Computed values

1. Te7O6F30 [R-3], Sb on Te's site: r²SCAN+rVV10, against HSE06's band edges trap depth of the deepest defect level, relative to the nearest band edge 2.26 eV, acceptor ionisation energy (EA − EV) 2.51 eV, classical barrier for nonradiative carrier capture 0.09 eV, acceptor PL peak energy 0.75 eV
2. TbTeBr [Pmmn, No. 59], H_i: r²SCAN+rVV10, against HSE06's band edges (remark: 4f levels left out) trap depth of the deepest defect level, relative to the nearest band edge 0.71 eV, donor level below the CBM 1.24 eV, acceptor ionisation energy (EA − EV) 0.71 eV, E_f(H_i⁺, EF = E_VBM) 1.14 eV